DFT results

When a Ga atom (bonded to 4 O at 1.81 to 1.98 Å) in amorphous ternary oxide containing indium and gallium in a mole ratio of 3 to 1 (defect-free, quenched sample 3) is calculated with LAK on r2SCAN geometries (remark: such values missed their lab check; a learned potential made the glass), the gallium-71 quadrupolar coupling C_Q is 22.9 MHz.
When the gas-phase reaction PCl2(NEt2) → PCl2 + NEt2 is calculated with CCSD(T)//PBE0-D3(BJ) (remark: not checked against measurements), the bond-breaking enthalpy at 298 K is 303.4 kJ/mol.
We ran LC-ωPBE-D3(BJ)/SMD//B3LYP-D4 on the aqueous cleavage of the Si-N bond of SiF3-N(SiH3)2 (a cluster model of silicon nitride) by acid hydrolysis with H3O⁺ (3 further explicit waters, etchant at 1 mol/L, associative path) (remark: this method missed its lab check) and found that its Gibbs free energy of the fourth transition state (Si-N bond cleavage) relative to the separated reactants at 25 °C is 42.7 kJ/mol and its Gibbs free energy of the product complex relative to the separated reactants at 25 °C is 7.9 kJ/mol.
We ran r2SCAN on monoclinic HfO2, space group P21/c, with Al on 12.5% and Nb on 12.5% of cation sites (stress-free, one quasi-random Hf24Al4Nb4O64 cell) and found that its εr^S (static, mean) is 19.8, its smallest principal static relative permittivity, strain-clamped is 16.5, its intermediate principal clamped static permittivity ε^S is 20.5 and its largest eigenvalue of the static dielectric tensor at fixed strain is 22.3.
When the reaction cyclo[CCHCHCHCHCH]* → cyclo[CCCHCHCHCH]* + H* on Mo/Si-terminated tetragonal MoSi2(110) is calculated with r2SCAN+rVV10//rev-vdW-DF2 (remark: not checked against measurements), the energy of reaction with all species adsorbed separately is -0.21 eV.
When the dissociation of adsorbed CCCCC into adsorbed CCCC and adsorbed atomic carbon on the Si-terminated (111) surface of C54 TiSi2 is calculated with harmonic transition-state theory on r2SCAN+rVV10//rev-vdW-DF2 (remark: the same calculation in rev-vdW-DF2 missed its lab check on barriers; the surface itself rearranges; the barrier may be too low, as DFT didn't follow the whole path), the log10 of the forward rate constant in s⁻¹ at 200 °C is -2.6, the log10 of the forward rate constant in s⁻¹ at 300 °C is 0.2, the log10 of the forward rate constant in s⁻¹ at 400 °C is 2.1 and the lg(k_rev/s⁻¹) at 300 °C, site-normalised, unit coverages is 4.0.
When wz-Zn0.67Mg0.33O with Y and compensating vacancies on 8.33% and 4.17% of the cation lattice sites, respectively (stress-free, one quasi-random Zn26Mg16Y4O48 cell) is calculated with PBEsol (remark: not checked against measurements), the lattice constant a is 3.271 Å and the c-axis lattice constant is 5.183 Å.
When (10-15)[1-210] symmetric tilt grain boundary in hcp Ru is calculated with r2SCAN, the r_max of interstitial sites (site centre to nearest nucleus) is 2.11 Å.
We ran HSE06-D3//r2SCAN+rVV10 on dicobalt hexacarbonyl tert-butylacetylene adsorbed on bare Si(100), with buckled dimers (p(2×2)) (coverage 0.42 per nm², intact) (remark: the same calculation in r2SCAN+rVV10 missed its lab check; partly dissociated, with a bond stretched by over 18%) and found that its E_ads (negative for stable adsorption) is -2.50 eV.
When a peroxide defect formed by hole self-trapping (charge state +2) in amorphous In-Ga-Zn-O (In:Ga:Zn = 3:1:1) (on atoms within a few Å of an O site at the top of the valence band, originally bonded to Ga at 1.83 Å, Zn at 2.03 Å, In at 2.10 Å, Fermi level at the conduction band minimum, against the perfect film) is calculated with HISS (remark: a learned potential made the glass; not checked against measurements, and a related check on crystals missed; one site in one model), the ΔEf (charge +2) is 3.94 eV.
When the reaction SiHCl3(g) → SiHCl2* + Cl* (dissociative adsorption; SiHCl2 goes to the Sn atom and Cl to the Si atom) at the two atoms of one dimer (bare Si and bare Sn) on H/Si(001)-(2×1), H-covered everywhere but the reaction site (2.36 nm² cell) is calculated with r2SCAN+rVV10, the formed Si-Sn bond length in the final state (FS) is 2.57 Å and the formed Cl-Si bond length in the final state (FS) is 2.08 Å.
We ran ωB97X-D3(BJ) on gaseous SiH2(NEt2) (name: (diethylamido)dihydridosilicon) and found that its energy of zero-point vibrations is 4.250 eV.
When the reaction Ni(CH2CHCH)(Cp)* → Ni(Cp)* + CH2CHCH* on Si-terminated NiSi2(111) is calculated with rev-vdW-DF2 (remark: this method missed its lab check; DFT didn't follow the whole path), the reaction barrier measured from the adsorbed reactant is 0.17 eV.
We ran RPBE//rev-vdW-DF2 on the reaction MoOBr3* → MoBr3* + O* on Si-terminated Mo3Si(110) (remark: this method puts whole depositions too far uphill) and found that its energy of reaction with all species adsorbed separately is -0.28 eV.
When the reaction Mo(N(CH3)2)(NH3)* → Mo(N(CH3)2)* + NH3* on Mo/N-terminated β-Mo2N(001) is calculated with harmonic transition-state theory on RPBE//rev-vdW-DF2 (remark: the program warned about an electronic state), the lg(k_rev/s⁻¹) at 300 °C, site-normalised, unit coverages is 6.5.
We ran r2SCAN+rVV10 on the reaction [CHO2]* + Hf(NMe2)4 → NMe2* + [CHO2]Hf(NMe2)3* (Hf(NMe2)4 = tetrakis(dimethylamido)hafnium) at a full inhibitor layer of HCOOH (bound by HCOOH → CHO2* + ½ H2; 7.4 per nm²), less one molecule per cell, on bare W(110) surface (1.48 nm² cell) (remark: an unconfirmed saddle) and found that its Hf–O distance between the reacting atoms in the transition state is 2.21 Å, its Hf–N distance between the reacting atoms in the transition state is 2.25 Å and its N–W distance between the reacting atoms in the transition state is 2.85 Å.
We ran r2SCAN+rVV10 on the reaction Si-O + H2O → Si-OH + H-O of one molecule with one Si-O bond in porous organosilicate glass (SiCOH) with two methyl groups to three Si (modelled as Si27C18O45H54) (at one 1.61 Å bond picked for a low transition state, with the attacked Si bonded to 4 O, and the leaving O to 2 Si at an angle of 148° to the bond) (remark: the glass is a bond-switching model) and found that its computed Γ-point band gap of the cell before the molecule is introduced is 6.24 eV, its computed band gap Eg of the simulation cell (Γ point, pre-reactive complex) is 5.50 eV, its computed HOMO–LUMO gap of the transition-state cell at Γ is 6.07 eV and its computed supercell band gap at Γ in the product state is 6.18 eV.
We ran harmonic transition-state theory on RPBE//rev-vdW-DF2 on the reaction Ru(CO)5* → Ru(CO)4* + CO* on Ru/Si-terminated CsCl-type RuSi(110) (remark: it probably has a faster way to split; further bonds break past the saddle) and found that its log10 of the forward rate constant in s⁻¹ at 200 °C is 9.6, its log10 of the forward rate constant in s⁻¹ at 300 °C is 10.1, its log10 of the forward rate constant in s⁻¹ at 400 °C is 10.4, its lg(k_rev/s⁻¹) at 300 °C, site-normalised, unit coverages is -4.7 and its log10 of the probability of reaction per surface impingement from the gas at 300 °C is -4.7.
We ran r2SCAN on a Zr atom (bonded to 5 O at 2.10 to 2.29 Å; 2.5 Å into the orthorhombic Hf0.5Zr0.5O2 from the electrode's outer plane that the polarization points towards) in a stack of orthorhombic Hf0.5Zr0.5O2 thin film between (111)-oriented TiN electrodes (remark: one small model of the interface; the stack's own moments are left out) and found that its net atomic charge of Zr from Bader analysis of the ground state is 1.86 e and its increase in electron population on the core-hole atom from states within about 1 eV of the Fermi energy is 0.86.
We ran RPBE on Rh (space group Fm-3m) (in biaxial tension in (100), equal strains in the plane, free along its normal) (remark: not checked against measurements; in r2SCAN an instability sets in before the peak) and found that its biaxial σ_ideal (true stress, first peak) is 20.5 GPa and its biaxial engineering strain at peak stress is 9.4 %.
We ran LDA + Kubo-Greenwood on PBEsol geometries on randomly placed Ti vacancies in TiC (space group Fm-3m) (5.8 per 100 lattice sites, or 12% of the Ti sites, atoms at rest, averaged over directions) (remark: not checked against measurements; many defects may have changed form on relaxing; some light atoms bonded to each other) and found that its ρ_res is 149 uOhm cm and its residual electrical resistivity normalized by defect concentration is 26 μΩ cm per % of sites.
When the reaction [C6H5N]H* + HfCl4 → [C6H5N]HfCl3* + HCl at a full inhibitor layer of aniline (bound by aniline → C6H6N* + H*; 1.4 per nm²) on dried amorphous SiO2, with strained, exposed Si and 1.4 free OH per nm² (1.45 nm² cell) is calculated with HSE06-D3(BJ)//r2SCAN+rVV10 (remark: not checked against measurements; from a constrained structure, not a true saddle; one patch of a glass that a learned potential made; the slab has a lower form), the saddle-point energy relative to the isolated reactants is 0.31 eV and the Ea from the adsorbed state is 1.63 eV.
We ran r2SCAN on an O atom (bonded to 1 Ga and 2 Zn; 2.79 Å from the defect) at an O vacancy holding one H (charge -1; as H on metal; the missing O was bonded to 2 Ga and 1 Zn; nearest metals Ga at 1.6 Å, Ga at 1.7 Å, Zn at 2.1 Å, Zn at 2.6 Å and Zn at 3.5 Å) in amorphous ternary oxide containing gallium and zinc in a mole ratio of 1 to 2 (remark: not checked against measurements; a learned potential made the glass; metals trap two of the electrons, and in HSE06 such forms are almost never as stable as charge +1; without the cell's charged background, about 0.2 eV higher per unit of positive charge; with the core hole its sign may differ) and found that its initial-state O 1s core-level binding energy shift relative to the O average in the defect-free film is -0.63 eV and its initial-state O 1s core-level binding energy shift relative to the same atom in the defect-free structure is -0.13 eV.
We ran HSE06 on the point defect La_Ca in alpha-CaF2 (in its lowest form at each charge) (remark: not checked against measurements) and found that its elastic dipole P at charge +1, Fermi level at the valence band maximum, with Pij = P δij (positive for expansion of the host) is 5.2 eV.
We ran r2SCAN+rVV10 on O-deficient orthorhombic Pca2_1 HfO2 with uncompensated vacancies on 3.12% of the O sites (stress-free, Hf32O62 cell) (remark: not checked against measurements) and found that its lattice constant a is 5.230 Å, its cell length b is 5.015 Å and its c-axis lattice constant is 5.025 Å.
We ran HSE06 on the V_O–Mg_Zr center in m-ZrO2 (in its lowest form at each charge) (remark: not checked against measurements) and found that its Ω_rel for q = -1 with EF at the valence-band maximum is -1.7 Å³ and its relaxation volume in charge state -1 with the Fermi level at the conduction band minimum is -1.1 Å³.
We ran rev-vdW-DF2 on HF adsorbed on Si-terminated PtSi(011) (axes b < a < c) and found that its internal F-H bond length of the adsorbate is 0.95 Å.
We ran r2SCAN-D4//ωB97X-D3(BJ) on the fragmentation of gaseous Ir(OH)2 into Ir(OH) and OH⁻ upon electron capture (remark: not checked against measurements; a ground state's spin is unsure) and found that its thermochemical threshold Eth(0 K) is 2.51 eV.
We ran ωB97M-V//ωB97X-D3(BJ) on the oxidative addition RhCl(CO)2(g) + H2O(g) → RhH(OH)Cl(CO)2(g) (remark: this method missed its lab check on transition metals' reaction enthalpies) and found that its heat of reaction ΔH at 298 K is 32.8 kJ/mol, its ΔG_rxn (100 °C, 1 bar) is 88.8 kJ/mol, its ΔG_rxn (200 °C, 1 bar) is 103.7 kJ/mol, its ΔG_rxn (300 °C, 1 bar) is 118.5 kJ/mol and its ΔG_rxn (400 °C, 1 bar) is 133.0 kJ/mol.
When interstitial Li in ZnInGaO4 (space group R3m) (ordered model, charge +1) is calculated with HSE06, the Li-O bond length (3 nearest O atoms) is 1.96 Å, the radial force constant kr between Li and each of its 3 nearest O neighbours is 1.3 eV/Å², the Li-Zn bond length (3 nearest Zn atoms) is 2.41 Å, the radial force constant kr between Li and each of its 3 nearest Zn neighbours is 2.8 eV/Å², the 4th to 6th shortest Li–O interatomic distance is 2.58 Å and the bond-stretching force constant k between Li and its 4th through 6th closest O atoms is -1.1 eV/Å².
We ran r2SCAN on HSE06 geometries on the V_N–O_N center in wurtzite AlN (space group P6_3mc) (charge -1, spin 1/2, about Cs symmetry, nucleus: Al with 2 N at 2.01 to 2.02 Å and 1 Al at 2.61 Å, with the most spin) (remark: the isotropic part lacks core polarization) and found that its ²⁷Al isotropic hyperfine coupling constant is 39.2 MHz and its ²⁷Al dipolar hyperfine coupling b (A∥ = a_iso + 2b) is 17.6 MHz.
We ran rev-vdW-DF2 on TiF4 adsorbed on TiN(100) exposing both N and Ti atoms and found that its shortest interfacial Ti–N bond, adsorbate Ti to surface N is 1.88 Å, its d_min(Ti_ads-Ti_surf) is 2.93 Å, its shortest interfacial F–Ti bond, adsorbate F to surface Ti is 2.13 Å and its internal Ti-F bond length of the adsorbate is 1.94 Å.